r2SCAN+rVV10 run on a 4-atom Bi cluster on monolayer MoTe2, lowest form found, unreacted with the surface (remark: this method missed its lab check) finished: Eb/n relative to isolated adatoms (positive = attractive) = 1.76 eV, adatom detachment energy (one atom, final state an isolated adatom) = 2.97 eV, average energy per atom needed to remove all atoms of the cluster from the surface to vacuum as free atoms = 2.13 eV, energy cost of dividing into two surface-bound clusters with 2 and 2 atoms = 3.14 eV
r2SCAN+rVV10 run on acetylacetone (enol) adsorbed on β-Si3N4(0001) with 6.0 Si-H and 6.0 NH per nm², coverage 0.67 per nm², intact finished: shortest donor-H-to-acceptor distance in N-H···O hydrogen bonds from the surface = 2.14 angstrom
r²SCAN run on hexagonal silicon carbide in P63mc, 6H polytype, in tension along [10-10], other stresses relaxed finished: lowest phonon frequency at 15% tensile strain (small-supercell wavevectors, translational modes excluded, negative if imaginary) = 2.27 THz
GGA-PBEsol run on single Bi adatom on θ-TaN(0001), with a full layer of NH in the places of the next N, unreacted with the surface (remark: the same calculation in r2SCAN+rVV10 missed its lab check; the intact adatom is only metastable; an idealized termination) finished: energy released on adsorbing a free atom from vacuum (positive if exothermic) = 0.79 eV
HSE06 on r2SCAN geometries run on amorphous ternary oxide containing indium and zinc in a mole ratio of 1 to 1, In atom (bonded to 6 O; to 5 O without the defect; 2.49 Å from the defect) at interstitial H (charge -1; as a hydroxyl; nearest metals Zn at 2.3 Å, In at 2.5 Å, Zn at 2.5 Å, Zn at 2.7 Å and In at 3.0 Å) (remark: such values missed their lab check, which had only other elements; a learned potential made the glass; it may ionize in a larger cell; metals trap two of the electrons, and in HSE06 such forms are almost never as stable as charge +1; includes a lasting rearrangement of the glass) finished: ¹¹⁵In NMR quadrupolar coupling parameter C_Q = 86 MHz
r2SCAN on HSE06 geometries run on silicon, Al–Se defect pair (Al_Si–Se_Si), charge 0, spin 1/2, about C3v symmetry, nucleus: Si with 4 Si at 2.36 Å, 4.5 Å from the atom with the most spin, mean of 3 alike (remark: probably depends on the cell's size; the isotropic part lacks core polarization) finished: ²⁹Si isotropic hyperfine coupling constant = -9.02 MHz, ²⁹Si dipolar hyperfine coupling T (A∥ = a_iso + 2T) = 0.08 MHz
DD-PBE0 on HSE06 geometries run on wurtzite GaN in P63mc, Fe on Ga's site next to interstitial F, charge -1, spin 5/2, about Cs symmetry, nucleus: Ga with 4 N at 1.94 to 1.96 Å, 3.2 Å from the atom with the most spin, mean of 3 alike (remark: the isotropic part lacks core polarization) finished: isotropic hyperfine parameter a(⁶⁹Ga) = 7.42 MHz, axial hyperfine coupling constant b of ⁶⁹Ga (with A∥ = a + 2b) = 0.95 MHz
rev-vdW-DF2//r2SCAN+rVV10 run on SrF2(111), reaction Sr(NH3)* + 2 F* → Sr vacancy + SrF2(NH3)(g) at a top Sr atom (originally bonded to 7 F), 1.29 nm² cell (remark: not checked against measurements) finished: etch product desorption energy = 5.91 eV
HSE06 on r2SCAN geometries run on In-Ga-Zn oxide (amorphous, 4:1:1 metal atomic ratio), In atom (neighbours O at 2.03, 2.08, 2.08 and 2.08 Å; nearest metal Zn at 3.02 Å; 2.51 Å from the defect) at an O vacancy with one H 4.0 Å away (charge 0; as H on metal; the missing O was bonded to 3 In and 1 Ga; the metals nearest to the vacant site are In at 1.8 Å, In at 1.9 Å, In at 2.5 Å, In at 3.3 Å and In at 3.4 Å) (remark: not checked against measurements; a learned potential made the glass; it may ionize in a larger cell; this method's Ga and In couplings were 30 to 70% too small in two measured radicals; the isotropic part lacks core polarization; this form is never the stable one in HSE06) finished: Fermi contact term for ¹¹⁵In = 47.1 MHz, ¹¹⁵In hyperfine coupling tensor principal component (smallest in magnitude) = 45.0 MHz, second-strongest principal hyperfine coupling to the indium-115 nucleus = 46.3 MHz, principal hyperfine parameter Aii of ¹¹⁵In (largest in magnitude) = 50.1 MHz
rev-vdW-DF2 run on N2H4* → 2 NH2* on F-precovered Mo(321) (10.8 F/nm²), 1.11 nm² cell (remark: not checked against measurements; the layer rearranges into a higher form than its reference, and a lower one may exist) finished: energy of reaction with all species adsorbed separately = -1.95 eV
harmonic transition-state theory on rev-vdW-DF2 run on the reaction RuCl4* → RuCl3* + Cl* on Al-terminated RuAl(100) precovered with 5.6 Cl per nm², 1.07 nm² cell (remark: this method missed its lab check on clean surfaces' barriers; the barrier may be too high, as the path starts above the reactants' lowest state; the layer rearranges into a higher form than its reference, and a lower one may exist; the search may have missed a lower arrangement of the layer; may be too fast, as any rise to the separated fragments isn't counted) finished: log10(k1/s⁻¹), forward step, T = 200 °C = 3.8, log10(k1/s⁻¹), forward step, T = 300 °C = 5.5, log10(k1/s⁻¹), forward step, T = 400 °C = 6.7, log10(sr) at 300 °C, with sr the reactive sticking coefficient without blocking by the layer = 0.0
PBEsol on HSE06 geometries run on gallium phosphide, Zr atom occupying a Ga lattice site (Zr_Ga), charge -1, spin 1, about Td symmetry, nucleus: P with 3 Ga at 2.33 to 2.34 Å and 1 Zr at 2.51 Å, 2.51 Å from the atom with the most spin, mean of 4 alike (remark: a mean over unlike nuclei or directions; the isotropic part lacks core polarization; in a test radical the isotropic part was over 25% off the all-electron value) finished: A_iso(³¹P) = -33.0 MHz, ³¹P anisotropic hyperfine coupling constant b (A∥ = a + 2b) = -0.96 MHz